Calculated properties

We ran PBE on the indium scandium aluminum oxide InScAl$_{2}$O$_{6}$ (R3, No. 146) (remark: doubtful: it includes the strain energy of another functional's geometry) and found that its enthalpy of mixing ΔH$_{mix}$ from the R3 end members InSc$_{3}$O$_{6}$ and InAl$_{3}$O$_{6}$ is 9.189 meV/atom.